Computed values

[r2SCAN on r2SCAN+rVV10 geometries] Si0.5Ge0.5(100) with OH and H coadsorbed at the Si and Ge sites, respectively, of every dimer, on alternate sides of the row, surface O atom (bonded to Si, and to Mo of the adsorbate; level with the adsorbate-free surface's top heavy atom) beside the adsorbed product of the step O-H* + MoO2Cl2 → O-MoO2Cl* + HCl, coverage 0.82 per nm² (remark: one random arrangement of the alloy; the product may have lower forms): O Bader charge (ground state) = -1.30 e
[r2SCAN+rVV10] a free-standing (110) film of 6 cation layers cut from tetragonal (P42/nmc) ZrO2, indexed on a 3.6 × 3.6 × 5.2 Å cell, with 3 H2O taken up on each face per 26 Å² cell (remark: not checked against measurements): average bond length of surface OH bridging 2 metal atoms = 2.22 Å, average net charge from Bader analysis of surface OH attached to 2 metal centers = -0.68 e, avg. Bader charge of surface H2O (no cation bonds) = -0.01 e
[PBE0-D3(BJ)/SMD//B3LYP-D4] aqueous reaction Si(OCH3)3(CH2OC(O)(C(CH3)(=CH2))) + H2O → Si(OH)(OCH3)2(CH2OC(O)(C(CH3)(=CH2))) + CH3OH, undissociated molecules at 1 mol/L in pure water, no explicit solvent (remark: checked against only a few measurements): ΔG at 25 °C = -14.7 kJ mol⁻¹
[r2SCAN] amorphous phase of In-Ga-Zn-O with 1:3:6 cation stoichiometry, O atom (neighbours Ga at 1.83 Å (which has 4 O), Zn at 1.93 Å (4 O), Zn at 2.01 Å (5 O), Ga at 2.28 Å (5 O); 2.53 Å from the defect) at interstitial H (charge 0; as H on metal; nearest metals Zn at 1.8 Å, Zn at 1.8 Å, Ga at 2.9 Å, Ga at 2.9 Å and Zn at 3.2 Å) (remark: a learned potential made the glass; the structure isn't a minimum in HSE06; this form is never the stable one in HSE06): ¹⁷O isotropic hyperfine coupling constant = -27.0 MHz, ¹⁷O hyperfine tensor eigenvalue closest to zero = -11.8 MHz, oxygen-17 principal hyperfine parameter A of intermediate magnitude = -11.8 MHz, largest-magnitude principal component of the oxygen-17 hyperfine interaction = -57.5 MHz
[r2SCAN + harmonic transition-state theory] vacant O site near the boundary between non-crystalline HfO2 and non-crystalline In3GaZn2O8, 1.4 Å into the amorphous HfO2 from interface 2, total charge +2, reaction: H in the O vacancy + H on a nearby anion → the vacancy + H2 (remark: one path at one site in one model; the H2 is bound to the site; an end point may not be fully relaxed; may include a change elsewhere in the stack; only H's modes are counted; no tunnelling; not checked against measurements): k_H/k_D for the reverse reaction at 125 °C = 1.7, k_H/k_D for the reverse reaction at 400 °C = 1.6
[r2SCAN-D4/SMD//B3LYP-D4] aqueous cleavage of the Si-O bond of SiF3-OSO2OH (a cluster model of SiO2 in sulfuric acid) by OH⁻, 3 further explicit waters, etchant at 1 mol/L, associative path (remark: this method missed its lab check): free energy of activation ΔG_act (25 °C, max. rise from reactants or any prior minimum) = 18.9 kJ mol⁻¹, log10 of the per-bond transition state theory rate in s⁻¹ at 25 °C in 1 M etchant = 9.5
[HSE06] interstitial O in amorphous In-Ga-Zn-O with an In:Ga:Zn atomic ratio of 2:1:3, at a site where it rests at charge 0 as a peroxide ion, with O bonded to Zn at 1.95 Å, Zn at 1.97 Å, Zn at 2.43 Å, and O bonded to Zn at 1.95 Å, In at 2.22 Å (remark: a learned potential made the glass; not checked against measurements, and a related check on crystals missed; one site in one model): (0/2-) charge transition level above the VBM = 1.51 eV
[transition-state theory on r2SCAN-D4//PBE0-D3(BJ)] the gas-phase reaction SiH3(NEtMe) → SiH3(NHMe) + C2H4 (remark: not checked against measurements): log10(k∞/s⁻¹) at 200 °C = -17.5, log10(k∞/s⁻¹) at 300 °C = -12.1, log10(k∞/s⁻¹) at 400 °C = -8.3
[r2SCAN] amorphous phase of In-Ga-Zn-O with 3:2:1 cation stoichiometry, O atom (bonded to 3 Ga; 2.39 Å from the defect) at an O vacancy holding one H (charge -1; as H on metal; the missing O was bonded to 2 In and 2 Ga; nearest metals In at 2.0 Å, In at 2.3 Å, Ga at 2.3 Å, Ga at 2.3 Å and In at 2.9 Å) (remark: such values missed their lab check; a learned potential made the glass; it may ionize in a larger cell; metals trap two of the electrons, and in HSE06 such forms are almost never as stable as charge +1): ¹⁷O NMR quadrupolar coupling parameter C_Q = 5.33 MHz, electric field gradient asymmetry parameter = 0.35
[a mean-field microkinetic model on r2SCAN+rVV10//rev-vdW-DF2 (worse than guessing on published processes)] thermal ALD growth of Mo on the Mo(110) surface by alternating (C5H5)2MoH2 and O3 pulses, doses: 10 Pa for 2 s then 100 Pa for 10 s, with 5 s purges (remark: this model missed its lab check; the model has no sink for the precursor's carbon, so any that stays limits growth; saturation is unsure, as dense layers rebuild the surface; no growth of Mo, with solid MoO2 favoured; that may be false, as this functional puts deposition too far uphill): net Mo gain per ALD cycle at a substrate temperature of 100 °C = 0.00 atoms/nm², net Mo gain per ALD cycle at a substrate temperature of 200 °C = 0.00 atoms/nm²
[RPBE on rescaled r2SCAN geometries] Nb [Im-3m, cubic], isolated [111] wire in vacuum, 1.97 nm in diameter,, 48 atoms per repeat, 300 K, current along the wire (remark: not checked against measurements; the k-mesh may miscount a channel): ballistic Landauer conductance = 33.5 G₀, area-specific ballistic conductance G_bal/A = 0.840 ×10¹⁵ S/m², ballistic conductance per area normalized to the bulk value = 0.457, fraction of bulk conductivity at the same constant scattering time = 0.259
[r2SCAN ΔSCF] sinoite (N2OSi2), boron–hydrogen complex (B_Si–H_i), charge 0, atom: N with 1 B at 1.49 Å and 2 Si at 1.74 to 1.75 Å, 1.5 Å from the defect (remark: such values missed their lab check): binding-energy shift of the N 1s photoemission peak from its position in the defect-free material = 0.12 eV, initial-state contribution to the N 1s core-level shift relative to the perfect crystal = 0.19 eV, core-hole screening component of the nitrogen 1s XPS chemical shift vs. the defect-free crystal = -0.07 eV
[r2SCAN-D4//ωB97X-D3(BJ)] vapor-phase elimination of atomic F from SnF4(CO) to give SnF3(CO) (remark: not checked against measurements): bond dissociation energy at 0 K = 4.62 eV
[RPBE + defect scattering theory] Si2Zr [Cmcm, orthorhombic], zirconium monovacancy (remark: not checked against measurements): isotropic average of the dilute-limit defect resistivity per at.% = 40.7 μΩ cm per at.%
[LAK] SrCu [P63/mmc], r2SCAN structure (remark: without dispersion, so weakly bound layers or chains may lie too far apart): average carrier speed at the Fermi level = 6.34 ×10⁵ m/s
[LDA] Sc-substituted polar orthorhombic HfO2 with Sc on 6.25% of cation sites and 1.56% of the O sites vacant to compensate it, (111) film at +2% biaxial strain, one quasi-random Hf30Sc2O63 cell (remark: not checked against measurements): average low-frequency dielectric constant at constant strain = 23.5, out-of-plane static dielectric constant at fixed strain = 22.1, orientationally averaged ε_∞ = 5.11, clamped static relative permittivity along a (long axis) = 20.2, clamped static relative permittivity along b = 25.3, static k value along the polar c axis at fixed strain = 25.0
[ωB97M-V//ωB97X-D3(BJ)] gas-phase ion-pair formation e⁻ + C6H5I → Ph⁺ + I⁻ + e⁻, parent molecule: iodobenzene (remark: not checked against measurements): thermodynamic threshold (T = 0 K) = 7.98 eV
[transition-state theory on ωB97M-V//r2SCAN+rVV10] amorphous Al2O3 with 7.2 OH per nm², full inhibitor layer of 1,3-diisopropylimidazol-2-ylidene (bound by IiPr → IiPr*), 1.11 nm² cell, 0.9 molecules per nm² (remark: r2SCAN+rVV10 missed its lab check on layers' densities and losses; one more molecule would fit; one patch of a glass that a learned potential made; the slab has a lower form): 150 °C rate constant for desorption as the intact molecule, as log10(k/s⁻¹) = -4.2, 250 °C rate constant for desorption as the intact molecule, as log10(k/s⁻¹) = 0.3, 350 °C rate constant for desorption as the intact molecule, as log10(k/s⁻¹) = 3.3, 450 °C rate constant for desorption as the intact molecule, as log10(k/s⁻¹) = 5.4
[ωB97M-V//ωB97X-D3(BJ)] H⁻ + IrCl3 dissociation channel of isolated IrHCl3⁻ (remark: not checked against measurements): dissociation energy D_0 = 5.43 eV
[r2SCAN] amorphous phase of In-Ga-Zn-O with 4:1:1 cation stoichiometry, O atom (bonded to 2 In and 1 Ga; 3.46 Å from the defect) at interstitial H (charge -1; as a hydroxyl; nearest metals Ga at 2.5 Å, Zn at 2.7 Å, In at 2.7 Å, Zn at 3.1 Å and In at 3.2 Å) (remark: not checked against measurements; a learned potential made the glass; it may ionize in a larger cell; metals trap two of the electrons, and in HSE06 such forms are almost never as stable as charge +1; without the cell's charged background, about 0.2 eV higher per unit of positive charge; with the core hole its sign may differ): initial-state O 1s binding energy relative to the average for oxygen in the defect-free film = -0.46 eV, defect-induced initial-state shift in the O 1s binding energy of the same atom = 0.15 eV
[scalar-relativistic PBE0] strontium–iodine neutral-atom pair in isolation, lowest electronic state found, spin-unrestricted (remark: unlike r2SCAN's): N_α − N_β at R = 1.1 Å = 1
[r2SCAN on HSE06 geometries] β-N4Si3, tantalum at an interstitial site, charge -2, spin 1/2, about C1 symmetry, nucleus: N with 3 Si at 1.73 to 1.74 Å, 3.4 Å from the atom with the most spin (remark: a lower, rearranged state exists): ¹⁴N NQCC = -2.35 MHz, spin density integrated over the atom's Voronoi cell = 0.024 electrons
[binary-encounter-Bethe (BEB) theory on Hartree-Fock orbitals with an ωB97M-V threshold] gaseous Zn(EtCp)2, name: bis(ethylcyclopentadienyl)zinc (remark: not checked against measurements): maximum of the total ionization cross section σ_ion(E) for electron collisions = 34.7 Å², electron energy E_max at peak ionization cross section = 75 eV
[PBE0-D3(BJ)] gas-phase reaction CF3Cl → CF3 + Cl: BDE at 298 K = 354.0 kJ mol⁻¹, entropy of reaction, ΔS_rxn (T = 298 K, P = 1 bar) = 144 J/(mol K)
[r2SCAN] asymmetric 52.2° grain boundary (5 -11 3)/(-5 -9 7) (Σ31) in CsCl-type IrAl (remark: not checked against measurements; may depend on the cell's size): grain boundary energy = 1.56 J m⁻²
[PBEsol] Si(110) covered with hydrogen except at the reacting site, band of the Ge-H stretch of GeH bonded to three Si (one mode per cell) at the reacting site before the step Cl* + H* → HCl(g) (at two bonded surface atoms (Si-Cl and Ge-H)), 1.3 nm² cell (remark: not checked against measurements; rough, from few k-points): I_IR per cell (in-plane, x + y) = 130 km/mol
[PBEsol] Al adatom on the Al-terminated D0_22 Al3V(101) surface, ideal cut, lowest-energy termination (remark: not checked against measurements; this ideal face wouldn't be stable in equilibrium): effective formation energy E_f,eff at T = 300 °C, referenced to the stoichiometric bulk = -0.42 eV
[DD-PBE0 on HSE06 geometries] GaInO4Zn [P2/m, monoclinic], vacancy–vacancy complex (V_Ga–V_O), Ga and Zn ordered in rows, charge 0, spin 1/2, on the O site with 2 Ga and 2 Zn at a mean 1.99 Å, about C1 symmetry, nucleus: O with 1 Ga at 1.88 Å and 1 Zn at 1.99 Å, with the most spin: ¹⁷O A_iso = -46.0 MHz, ¹⁷O dipolar hyperfine coupling T (A∥ = a_iso + 2T) = -124 MHz, e²qQ/h for ¹⁷O = -13.5 MHz, spin density integrated over the atom's Voronoi cell = 0.824 electrons
[LDA on r2SCAN+rVV10 geometries] free-standing HfO2 slab (parent phase: polar orthorhombic Pca21, orientation: (011), cation layers: 8), polar axis c, at -3% biaxial strain, with 1 × (OH⁻ added on the positive face and H⁺ added on the negative face) per 35 Å² cell (remark: not checked against measurements; it may have no barrier to the lower form; only metastable): γ_surf (mean of both faces, relative to the equally strained crystal and free H2O at 0 K) = 1.3 J m⁻², energy relative to the bulk monoclinic (P21/c) phase without strain and free H2O at 0 K = 432.6 meV per cation, adsorption energy ΔE_ads of H2O on the bare slab, normalized per pair of surface charges added (negative if stabilizing) = -4.972 eV
[scalar-relativistic r2SCAN] gallium–bismuth neutral-atom pair in isolation, lowest electronic state found, relative to the separate atoms (remark: not checked against measurements): interatomic potential energy U(r) at r = 0.35 Å = 8920.2 eV, interatomic potential energy U(r) at r = 0.4 Å = 6156.8 eV, interatomic potential energy U(r) at r = 0.45 Å = 4361.1 eV, interatomic potential energy U(r) at r = 0.5 Å = 3117.4 eV, interatomic potential energy U(r) at r = 0.6 Å = 1654.3 eV, interatomic potential energy U(r) at r = 0.7 Å = 945.6 eV
[r2SCAN + Boltzmann transport with a constant mean free path] CaPb3 [Pm-3m, cubic], r2SCAN structure (remark: not checked against measurements; the lattice has imaginary phonons at 295 K in one or more functionals): transverse orbital magnetoresistance Δρ/ρ at Bλ = 100 T nm (averaged over three axes) = 7.6 %, transverse orbital magnetoresistance Δρ/ρ at Bλ = 1000 T nm (averaged over three axes) = 140 %, orbital LMR at B × MFP = 100 T nm (mean of three axes) = 2.2 %, orbital LMR at B × MFP = 1000 T nm (mean of three axes) = 18 %
[optB88-vdW//r2SCAN+rVV10] amorphous SiO2 with 4.1 OH per nm², reaction C5H15N2Si* + H* → CH4 + C4H12N2Si* at a full inhibitor layer of tris(dimethylamino)(methyl)silane (bound by SiMe(NMe2)3 + H* → SiC5H15N2* + C2H7N; 1.4 per nm²), 1.45 nm² cell (remark: r2SCAN+rVV10 missed its lab check on layers' densities and losses; one patch of a glass that a learned potential made; the saddle may be that of another motion; the slab has a lower form): activation energy (E_act) = 2.55 eV